{"formula": "Ba2 Bi1 Mn1 O6", "sg": "Fm-3m", "xc": "r2SCAN+U", "EFG tensor eigenvalue Vzz for Ba [×10²¹ V/m²]": 0.06, "asymmetry parameter of the electric field gradient at Ba": 0.00, "absolute value of the nuclear quadrupole coupling constant of barium [MHz]": 0.369, "highest NQR transition frequency for Ba [MHz]": 0.184, "EFG tensor eigenvalue Vzz for Mn [×10²¹ V/m²]": 0.00, "EFG tensor eigenvalue Vzz for O [×10²¹ V/m²]": 13.3}
{"formula": "Bi1 In2", "sg": "Immm", "xc": "r2SCAN+rVV10", "ωp [eV]": 8.45, "Fermi velocity vF (rms) [×10⁵ m/s]": 12.4, "ρλ [×10⁻¹⁶ Ω m²]": 9.31, "smallest principal plasma frequency [eV]": 6.64, "largest principal plasma frequency [eV]": 9.45, "product of bulk resistivity and mean free path (ρ0λ) along the optimal axis [×10⁻¹⁶ Ω m²]": 7.82}
{"formula": "La3IrPt", "sg": "C2/m", "case": "193Ir Mössbauer spectrum", "xc": "r2SCAN meta-GGA", "iridium isomer shift referenced to metallic iridium [mm/s]": 3.45}
{"formula": "Ruddlesden-Popper Ca₄Ti₃O₁₀", "xc": "r2SCAN meta-GGA", "per-atom electron population of the occupied Ti(3d) states": 2.0, "occupied Ti 3d band center relative to the valence band maximum [eV]": -2.98, "per-atom electron population of the occupied O(2p) states": 5.1, "occupied O 2p band center relative to the valence band maximum [eV]": -1.88}
{"formula": "C4H20MnN4Te2", "sg": "C2/c", "xc": "r2SCAN+rVV10", "hole band mass in a direction inclined at 7° to [001] [m_0]": 3.2, "hole effective mass at 7° from the a* axis [m_0]": 8.9, "hole effective mass along [010] [m_0]": 15}
{"formula": "As1 Cu2 K4 Sb1", "sg": "Amm2", "xc": "r2SCAN+rVV10", "me*[100] [m_0]": 0.23, "electron effective mass along the c axis [m_0]": 0.74, "me*[010] [m_0]": 0.78}
{"formula": "O6 Rh2 Sr1", "sg": "P-31m", "xc": "r2SCAN meta-GGA", "minimum Rh–O interatomic distance [Å]": 1.95, "minimum Sr–O interatomic distance [Å]": 2.52}
{"formula": "La3 O3 Sb1", "sg": "C2/m", "xc": "r2SCAN meta-GGA", "EFG tensor eigenvalue Vzz for Sb [×10²¹ V/m²]": 3.70, "asymmetry parameter of the electric field gradient at Sb": 0.28, "absolute value of the nuclear quadrupole coupling constant of antimony [MHz]": 48.6, "highest NQR transition frequency for Sb [MHz]": 14.4}
{"formula": "Ra1 Sb2 Sr2", "sg": "P-3m1", "xc": "HSE06 hybrid DFT", "calculated Eg (direct) [eV]": 2.05, "calculated band gap with SOC [eV]": 1.76, "calculated direct gap Eg,dir with spin-orbit coupling included [eV]": 1.99}
{"formula": "As1 Ga1 Sr2 Te5", "sg": "Cmc2₁", "xc": "r2SCAN+rVV10", "average electron effective mass [m_0]": 0.28}
{"formula": "LaAg2Al4Si", "sg": "P4/nmm", "xc": "r2SCAN meta-GGA", "cell volume per atom [Å3/atom]": 19.4}
{"formula": "Bi2 P1 Sc4 Se1", "sg": "P2/m", "xc": "r2SCAN meta-GGA", "calculated band gap with SOC [eV]": 0.00}
{"formula": "Ba1 Ca2 F6", "sg": "C2/m", "xc": "r2SCAN meta-GGA", "E(VB) − E(VB−1) [eV]": 0.05}
{"formula": "Se1 Sr2 Te1", "sg": "R3m", "xc": "r2SCAN+rVV10", "EFG tensor eigenvalue Vzz for Te [×10²¹ V/m²]": 3.78, "asymmetry parameter of the electric field gradient at Te": 0.00, "EFG tensor eigenvalue Vzz for Se [×10²¹ V/m²]": -2.77, "asymmetry parameter of the electric field gradient at Se": 0.00}
{"formula": "Cs3Ge2Br3Cl4", "sg": "Imm2", "xc": "r2SCAN+rVV10", "cell volume per atom [Å3/atom]": 34.1}
{"formula": "MnPd6As", "sg": "P4/mmm", "xc": "r2SCAN meta-GGA", "d ln μ/d ln V of the magnetic moment μ": 0.12, "modulus of hydrostatic compression [GPa]": 167}
{"formula": "Ru1 Y1 Zn4", "sg": "F-43m", "xc": "r2SCAN meta-GGA", "local magnetic moment on Ru [μ_B]": 0.32}
{"formula": "Mn5 Rb1 S8", "sg": "P1", "xc": "r2SCAN meta-GGA", "formation energy per atom [eV/atom]": -1.00}
{"formula": "C₁₂H₁₄Br₂CuN₂", "sg": "P2₁/c", "xc": "r2SCAN+rVV10", "absolute value of the nuclear quadrupole coupling constant of copper [MHz]": 34.4, "highest NQR transition frequency for Cu [MHz]": 17.2, "EFG tensor eigenvalue Vzz for Br [×10²¹ V/m²]": 26.5, "asymmetry parameter of the electric field gradient at Br": 0.32, "absolute value of the nuclear quadrupole coupling constant of bromine [MHz]": 198, "highest NQR transition frequency for Br [MHz]": 101}
{"formula": "Y5Rh19P12", "sg": "P-62m", "xc": "r2SCAN meta-GGA", "avg. Bader charge (Y) [e]": 1.79, "avg. Bader charge (Rh) [e]": -0.27, "avg. Bader charge (P) [e]": -0.31}
{"formula": "BaV6S8", "sg": "R-3", "xc": "r2SCAN meta-GGA", "EFG tensor eigenvalue Vzz for Ba [×10²¹ V/m²]": -9.64, "asymmetry parameter of the electric field gradient at Ba": 0.00, "absolute value of the nuclear quadrupole coupling constant of barium [MHz]": 55.0, "highest NQR transition frequency for Ba [MHz]": 27.5, "EFG tensor eigenvalue Vzz for V [×10²¹ V/m²]": -3.73, "asymmetry parameter of the electric field gradient at V": 0.60}
{"formula": "C₇H₁₃CoN₁₂", "sg": "P-1", "xc": "r2SCAN+rVV10 shifted to the HSE06 gap", "long-wavelength refractive index": 1.87, "optical permittivity ε_opt": 3.49, "real part of the complex refractive index at 589 nm": 1.93, "birefringence in the long-wavelength limit": 0.248, "589 nm birefringence": 0.294, "Vd": 19}
{"formula": "Ag1 Cu3 O12 Ta4", "sg": "Im-3", "xc": "r2SCAN meta-GGA", "per-atom electron population of the occupied Ag(4d) states": 9.9, "occupied Ag 4d band center relative to the valence band maximum [eV]": -3.71, "per-atom electron population of the occupied Cu(3d) states": 9.7, "occupied Cu 3d band center relative to the valence band maximum [eV]": -1.30, "per-atom electron population of the occupied Ta(5d) states": 2.4, "occupied Ta 5d band center relative to the valence band maximum [eV]": -6.76}
{"formula": "Ag3 Cs1 Hf1 S4", "sg": "P-43m", "xc": "r2SCAN+rVV10", "absolute value of the nuclear quadrupole coupling constant of sulfur [MHz]": 11.3, "highest NQR transition frequency for S [MHz]": 5.67}
{"formula": "Au5 Cu6 Pt1", "sg": "Immm", "xc": "r2SCAN meta-GGA", "ωp [eV]": 6.81, "Fermi velocity vF (rms) [×10⁵ m/s]": 10.5, "ρλ [×10⁻¹⁶ Ω m²]": 11.6, "smallest principal plasma frequency [eV]": 6.23, "largest principal plasma frequency [eV]": 7.42, "product of bulk resistivity and mean free path (ρ0λ) along the optimal axis [×10⁻¹⁶ Ω m²]": 10.1}
{"formula": "HfRh2", "sg": "Cmmm", "xc": "r2SCAN meta-GGA", "imaginary part of the dielectric constant due to interband transitions at 0.5 eV": 59, "imaginary part of the dielectric constant due to interband transitions at 0.75 eV": 46, "imaginary part of the dielectric constant due to interband transitions at 1 eV": 30, "imaginary part of the dielectric constant due to interband transitions at 1.25 eV": 25, "imaginary part of the dielectric constant due to interband transitions at 1.5 eV": 28, "imaginary part of the dielectric constant due to interband transitions at 2 eV": 23}
{"formula": "Ti2Nb5Rh", "sg": "Pbam", "xc": "r2SCAN meta-GGA", "real part ε1 of the complex permittivity for 633 nm light": -8.5, "absorptive part ε2 of the complex permittivity for 633 nm light": 23}
{"formula": "C₁₂H₂₆Cl₂N₂O₂", "sg": "P-1", "xc": "r2SCAN+rVV10", "effective mass of electrons at an angle of 18° to the crystallographic a axis [m_0]": 0.92, "electron m* at 9° relative to [110] [m_0]": 1.4, "conduction-band effective mass normal to the (001) plane [m_0]": 47}
{"formula": "Li4Ce3YSe8", "sg": "R-3m", "xc": "r2SCAN meta-GGA", "local magnetic moment on Ce [μ_B]": 1.01}
{"formula": "As3 Hf2 Si1", "sg": "P-4m2", "xc": "r2SCAN meta-GGA", "cell volume per atom [Å3/atom]": 18.1}
{"formula": "Au1 Bi6 O12", "sg": "R-3", "xc": "r2SCAN meta-GGA", "cell volume per atom [Å3/atom]": 15.1}
{"formula": "Nb1 Pd6 Sc1", "sg": "P4/mmm", "xc": "r2SCAN meta-GGA", "cell volume per atom [Å3/atom]": 15.4}